PET-OMat-S (machine-learned potential) predicts that the v_Zn (q = 0) defect in ordered Cd0.75Zn0.25S (P-43m, No. 215) (32-atom cell, from the pure elements) has a defect formation energy of 4.29 eV. PET-OMAD-S (machine-learned potential) gives the v_K (q = 0) defect in KZn4As3 (P4/mmm, No. 123) (32-atom cell, from the pure elements) a defect formation energy of 1.96 eV. SevenNet-0+D3(BJ) (machine-learned potential) gives the v_Si (q = 0) defect (site 1 of 2) in ordered Sn0.25Si0.75O2 (Immm, No. 71) (48-atom cell, from the pure elements) a defect formation energy of 13.22 eV. MACE-MPA-0 (machine-learned potential) gives the Nb_Ta (q = 0) defect in TaNbW2C4 (P3m1, No. 156) (32-atom cell, from the pure elements) a defect formation energy of 0.23 eV. PW91 gives a neutral O interstitial in Zr3Ag (Pm-3m) (32-atom cell, Zr-rich) (remark: doubtful: it includes the strain energy of another functional's geometry) a defect formation energy of -5.34 eV. SevenNet-l3i5+D3(BJ) (machine-learned potential) gives the O_i (q = 0) defect in RbAsF6 (R-3, No. 148) (24-atom cell, from the pure elements) a defect formation energy of 2.32 eV. LDA gives a neutral Ga-on-Al antisite in Ga2Al2GeO8 (C2/m) (26-atom cell, from the pure elements) (remark: doubtful: it includes the strain energy of another functional's geometry) a defect formation energy of 3.10 eV. PBEsol gives a neutral O vacancy (site 1 of 8) in HfZrTi2O8 (Pm) (24-atom cell, from the pure elements) a defect formation energy of 5.01 eV.